DFT results

When a Be interstitial paired with Ga-site Mg in wurtzite gallium(III) nitride (space group P63mc) (Cs geometry, charge q = +1) is calculated with RPBE at r²SCAN's lattice, the average distance between the defect Be atom and 3 neighboring N atoms is 1.682 Å.